Calculated properties

When Ba3MnNb2O9 (space group P-3m1) is calculated with r²SCAN+U, the bulk modulus is 143 GPa.
When YNi5Al7 (space group Imm2) is calculated with r2SCAN, the bulk modulus is 141 GPa.
When Ag16PdTa15O48 (space group R-3) is calculated with r2SCAN, the bulk modulus is 194 GPa.
When Mg2SnSiP4 (space group I-4) is calculated with r²SCAN+rVV10, the bulk modulus is 72 GPa.
We ran r²SCAN+rVV10 on CoSb16Si15Te48 (space group R3) and found that its bulk modulus is 25 GPa.
When TiNb7Si8O32 (space group I-42m) is calculated with r2SCAN, the bulk modulus is 220 GPa.
When Ho3Cu2Ga3 (space group Cmcm) is calculated with r2SCAN, the bulk modulus is 86 GPa.
We ran r2SCAN on CuHg2GaSe4 (space group I-4) and found that its bulk modulus is 59 GPa.
We ran r2SCAN on Nb2BeSi (space group Amm2) and found that its bulk modulus is 194 GPa.
We ran r²SCAN+rVV10 on C4H10N2S (space group P21/c) and found that its bulk modulus is 9 GPa.
We ran r2SCAN on RbPd2Te3 (space group R-3m) and found that its bulk modulus is 22 GPa.
When stannite Cu2HgSiTe4 is calculated with r²SCAN+rVV10, the bulk modulus is 57 GPa.
We ran r2SCAN on Sc6SiS5 (space group C2/m) and found that its bulk modulus is 98 GPa.
We ran r2SCAN on Sr6YAl(BO3)6 (space group R-3) and found that its bulk modulus is 93 GPa.
We ran r²SCAN+rVV10 on Pb7Sn8MoTe16 (space group Fmm2) and found that its bulk modulus is 39 GPa.
When SrScPt (space group P4/nmm) is calculated with r2SCAN, the bulk modulus is 42 GPa.
When Ba2ZnSi2O7 (space group C2/c) is calculated with r²SCAN+rVV10, the bulk modulus is 88 GPa.
When Zr4RhGa (space group I422) is calculated with r2SCAN, the bulk modulus is 126 GPa.
When La3Tb (space group I4/mmm) is calculated with r2SCAN, the bulk modulus is 26 GPa.
We ran r²SCAN+rVV10 on GaPSe2S2 (space group P21/c) and found that its bulk modulus is 17 GPa.
We ran r²SCAN+rVV10 on Ag2BeGeS4 (space group I-4) and found that its bulk modulus is 74 GPa.
When Ba16HgMn7I48 (space group P-1) is calculated with r²SCAN+U+rVV10, the bulk modulus is 21 GPa.
We ran r²SCAN+U on CoTi2O5 (space group Cmcm) and found that its bulk modulus is 188 GPa.
We ran r²SCAN+rVV10 on PbGeS2 (space group P21/c) and found that its bulk modulus is 36 GPa.